aqueous F⁻ attack on the Si-H bond of Si(SiH3)F2-H, a cluster model of silicon, in the presence of NH4⁺ (3 more waters included explicitly, 1 mol dm⁻³ etchant with its components already associated, proceeds associatively) was studied in LC-ωPBE-D3(BJ)/SMD//B3LYP-D4 (remark: this method missed its lab check; the change with temperature is unreliable), where its log10 of the pseudo-first-order Eyring rate constant per bond in s⁻¹ at 80 °C and 1 mol/L preassociated etchant equals -0.6.
Within HSE06//r2SCAN+rVV10, structurally rearranged OH-functionalized amorphous SiO2 that has adsorbed 0.7 HCl molecules per square nanometer (lateral cell area of 1.45 nm²) (remark: a rebuilt layer, which a real surface needn't reach; one patch of a glass that a learned potential made) is found to have a change in vacuum level on surface modification, aligned to the potential in the slab interior of 0.35 eV.
An N atom (in H3N2; bonded to 2 H and N, and to Cu of the surface) of the adsorbed product of the step N2H4 → NHNH2* + H* (N2H4 dissociates at a bond to H) on pristine Cu(111) (coverage 1.14 × 10¹⁴ cm⁻²) was studied in PBEsol ΔSCF on r2SCAN+rVV10 geometries (remark: the product may have lower forms), where its BE(N 1s) relative to the Fermi edge with single-line experimental calibration equals 400.26 eV.
the reaction Mo((CH3)3CN)2(N(CH3)2)2* → Mo((CH3)3CN)2(CH3NCH2)(N(CH3)2)* + H* on Mo(110) precovered with 24.0 B per nm² (1.75 nm² cell) was studied in harmonic transition-state theory on optB88-vdW//rev-vdW-DF2 (remark: the same calculation in rev-vdW-DF2 missed its lab check on clean surfaces' barriers; the search may have missed a lower arrangement of the layer), where its base-10 logarithm of the forward reaction rate constant in s⁻¹ at 200 °C equals 5.6, its base-10 logarithm of the forward reaction rate constant in s⁻¹ at 300 °C equals 7.1 and its base-10 logarithm of the forward reaction rate constant in s⁻¹ at 400 °C equals 8.1.
Within DD-r2SCAN, a tantalum–nitrogen defect pair (Ta_Hf–N_O) in o-hafnium oxide (Pca21, #29) (most favourable atomic arrangement for each defect charge) (remark: not checked against measurements) is found to have a trace of the relaxation volume tensor for q = +1, EF at the VBM of -1.9 Å³ and a relaxation volume ΔV_rel of the +1 charge state, Fermi energy at the conduction band edge of 0.0 Å³.
A Ga atom (bonded to 4 O at 1.83 to 1.86 Å) (the higher in coupling of 2 such) in a-GaZnO (Ga:Zn = 1:5) (quenched, defect-free, sample ID 4) was studied in DFT (r2SCAN) (remark: such values missed their lab check; a learned potential made the glass), where its C_Q(⁷¹Ga) equals -13.4 MHz and its electric-field-gradient (EFG) asymmetry η equals 0.82.
Within LC-ωPBE-D3(BJ)/SMD//B3LYP-D4, the aqueous cleavage of the Si-H bond of Si-H on the dimer of a nine-atom cage cut from Si(100) and capped with H (a cluster model of silicon) by F⁻ (microsolvated by 3 extra waters, 1 mol/L etchant, associative route) (remark: this method missed its lab check) is found to have an overall free-energy barrier ΔG‡ (25 °C, largest climb from the reactants or any earlier minimum) of 147.2 kJ/mol and a log₁₀(k_TST/s⁻¹) per bond (25 °C, [etchant] = 1 M) of -13.0.
A substitutional molybdenum impurity (Mo_C) in diamond (carbon) (charge +1, spin 1/2, about C2v symmetry, nucleus: C with 4 C at 1.50 to 1.56 Å, 2.57 Å from the atom with the most spin, mean of 4 alike) was studied in PBEsol on HSE06 geometries, where its A_iso(¹³C) equals 30.7 MHz, its dipolar part of the ¹³C hyperfine interaction, (A∥ − A_iso)/2 equals 2.56 MHz and its local spin population from Voronoi analysis equals 0.019 electrons.